orthorhombic Al4N2PAs in Pmm2, #25; TM; electronic density of states near the Fermi level (within about 0.2 eV) 0.115 states/eV per atom
hexagonal Pt in P6_3/mmc, #194; TM; electronic density of states near the Fermi level (within about 0.2 eV) 1.717 states/eV per atom; ⟨v_F⟩ 3.411 10⁵ m/s
hexagonal La2AuZnSi2 in P-6m2, #187; WC; electronic density of states near the Fermi level (within about 0.2 eV) 0.864 states/eV per atom
Ca2ZnCd3Ga2Al2 in C2; N12; electronic density of states near the Fermi level (within about 0.2 eV) 0.318 states/eV per atom
tetragonal NbCu4 in I4/m, #87; DFT (r2SCAN); electronic density of states near the Fermi level (within about 0.2 eV) 0.612 states/eV per atom
cubic Y2AgSn in Fm-3m, #225; AM05; electronic density of states near the Fermi level (within about 0.2 eV) 0.977 states/eV per atom; ⟨v_F⟩ 2.334 10⁵ m/s
CoPtSi2 in Pmc21; DFT-PBEsol; electronic density of states near the Fermi level (within about 0.2 eV) 0.225 states/eV per atom; G_VRH 101.1 GPa; VRH-averaged elastic modulus E 260.7 GPa; Poisson's ratio ν_H in the Hill approximation 0.289; aggregate compressional wave velocity V_P 5.879 km/s; transverse elastic wave velocity in the polycrystal 3.203 km/s
Rh2As in Fm-3m; HSE12; electronic density of states near the Fermi level (within about 0.2 eV) 0.257 states/eV per atom; ⟨v_F⟩ 10.75 10⁵ m/s
tetragonal ordered MgIn0.5Ga0.5 in P4/mmm, #123; DFT-PBEsol; electronic density of states near the Fermi level (within about 0.2 eV) 0.377 states/eV per atom
orthorhombic WAlSe4 in Cmmm, #65; HSE03; electronic density of states near the Fermi level (within about 0.2 eV) 0.545 states/eV per atom
marcasite IrN2; DFT (LDA); electronic density of states near the Fermi level (within about 0.2 eV) 0.358 states/eV per atom
SrPd2P2 in I4/mmm; LAK; electronic density of states near the Fermi level (within about 0.2 eV) 0.359 states/eV per atom